compound & case & method & remark & reaction barrier referenced to the separately adsorbed reactants [eV] \\
\hline
reaction Ni(iPr-amd)* + H* → Ni* + HiPr-amd* on Ni-terminated δ-Ni2Si(100) (axes b < a < c) & HiPr-amd: N,N'-diisopropylacetamidine, iPr-amd: N,N'-diisopropylacetamidinate & rev-vdW-DF2 & this method missed its lab check; the saddle is only one stage's, and another may be higher; DFT didn't follow the whole path & 1.07 \\
elementary step CH2C(O)CHCO* + O* → CHC(O)CHCO* + OH* on Co(0001) & - & rev-vdW-DF2 & this method missed its lab check & 1.43 \\
elementary step NH3* + F* → NH2* + HF* on Ir(111) & - & r2SCAN+rVV10//rev-vdW-DF2 & the same calculation in rev-vdW-DF2 missed its lab check; a lower minimum lies just before the saddle & 0.97 \\
the reaction Rh(CH2CHCH2)2* + O* → Rh(CH2CHCH2)* + CH2CH(CH2)O* on Rh(211) & - & rev-vdW-DF2 & this method missed its lab check; the path may rise further; a much lower path may exist; only an estimate, as no saddle converged & 2.46 \\
the reaction NH3* + F* → NH2* + HF* on Ru/Si-terminated CsCl-type RuSi(110) & - & RPBE//rev-vdW-DF2 & - & 1.39 \\
reaction Ru(dmpd)* + H* → Ru* + Hdmpd* on Ru(10-11) & Hdmpd: 2,4-dimethyl-1,3-pentadiene, dmpd: 2,4-dimethylpentadienyl & optB88-vdW//rev-vdW-DF2 & the same calculation in rev-vdW-DF2 missed its lab check; close to its periodic image, so may depend on the cell's size; the saddle is only one stage's, and another may be higher; DFT didn't follow the whole path; an earlier saddle may be higher & 1.50 \\
the reaction MoBr4* + H* → MoBr3* + HBr* on Si-terminated tetragonal MoSi2(112) & - & RPBE//rev-vdW-DF2 & only an estimate, as no saddle converged; further bonds break past the saddle & 1.46 \\
reaction of the adsorbed tetramethylethylenediamine complex Ni(tmeda)Cl2 with adsorbed AlI3 to yield the adsorbates Ni(tmeda)Cl and AlClI3 on NiAl(110) terminated by aluminum and nickel & tmeda: tetramethylethylenediamine & r2SCAN+rVV10//rev-vdW-DF2 & the same calculation in rev-vdW-DF2 missed its lab check; the saddle is mainly another motion than the bond's breaking; further bonds break past the saddle; the top lies below the separated reactants or products & -0.12 \\
the reaction NH2* + O* → NH* + OH* on Mo(110) & - & optB88-vdW//rev-vdW-DF2 & the same calculation in rev-vdW-DF2 missed its lab check & 1.07 \\
the reaction Hf(N(CH3)2)(NH)* + H* → Hf(NH)* + HN(CH3)2* on Hf/N-terminated HfN(100) & - & rev-vdW-DF2 & this method missed its lab check; the program warned about an electronic state; the saddle is only one stage's, and another may be higher; DFT didn't follow the whole path & 2.27 \\
the reaction cyclo[CH2CHCHCH2CHCHCHCH]* + O* → cyclo[CH2CHCHCHCHCHCHCH]* + OH* on Cu(111) & - & r2SCAN+rVV10//rev-vdW-DF2 & the same calculation in rev-vdW-DF2 missed its lab check & 0.47 \\